VWB4 (Pmmm) | rev-vdW-DF2 (remark: doubtful: it includes the strain energy of another functional's geometry) | energy of mixing from VB2 and WB2 in the P6/mmm structure -6.664 meV/atom